a symmetric [1-10] tilt grain boundary on the (112) plane of C11b MoSi2 containing Mn in place of Mo (GB solute coverage = 1.22 atoms nm⁻²) was studied in r²SCAN (remark: the functionals differ on the solute's moment), where its magnetic moment of the Mn solute equals 1.41 μB.
Within PBEsol, Σ3 (111)[1-10] symmetric tilt grain boundary of CsCl-structured RuAl with substitutional Mn on Al sites (GB solute coverage = 3.24 atoms nm⁻²) (remark: the solute's site lies off the boundary plane) is found to have a magnetic moment of the Mn solute of 2.65 μB.
Within PBEsol, the Mn-doped Σ5 (310)[001] symmetric tilt grain boundary in bcc Mo (substitutional at Mo site, 6.37 solute atoms/nm²) (remark: the functionals differ on the solute's moment) is found to have a magnetic moment of the Mn solute of 1.83 μB.
Within PBEsol, the L12 Al3Sc Σ5 (210)[001] symmetric tilt boundary with Mn replacing Sc (GB solute coverage = 0.89 atoms nm⁻²) is found to have a magnetic moment of the Mn solute of 2.75 μB.
substitutional Mn (Ni site) at the (110) twin boundary of NiSi in the MnP structure (GB solute coverage = 1.47 atoms nm⁻²) was studied in r²SCAN (remark: the functionals differ on the solute's moment), where its magnetic moment of the Mn solute equals 2.02 μB.
manganese at the (001) twist boundary (Σ5) of fcc rhodium (substitutional at Rh site, 1.38 solute atoms/nm²) was studied in PBEsol, where its magnetic moment of the Mn solute equals 3.49 μB.